Simulation summary

LAK on r2SCAN geometries gives a Zn atom (bonded to 3 O; to 4 O without the defect; 2.48 Å from the defect) at an O vacancy holding two H (charge +2; as one H on metal and a hydroxyl; the missing O was bonded to 3 In and 1 Zn; nearest metals In at 2.1 Å, In at 2.2 Å, Zn at 2.7 Å, In at 2.7 Å and Zn at 2.9 Å) in In-Ga-Zn oxide (amorphous, 3:1:1 metal atomic ratio) (remark: such values missed their lab check; a learned potential made the glass) a nuclear quadrupole coupling constant C_Q of ⁶⁷Zn of 46.9 MHz.

HSE predicts that interstitial H in amorphous Al-Sn-Zn oxide (Al:Sn:Zn = 1:2:4) (mean over 4 sites with 1 Sn + 1 Zn around the site) (remark: a learned potential made the glass; not checked against measurements; in r2SCAN it would probably ionise first at some sites) has a minimum single-hop migration barrier of H among metal sites, q = -1 of 0.54 eV.